Calculated properties

We ran r²SCAN on SrCrHO<sub>2</sub> in P4/mmm and found that its electron effective mass in the ab plane is 7.5 mₑ and its electron effective mass along c is 0.18 mₑ.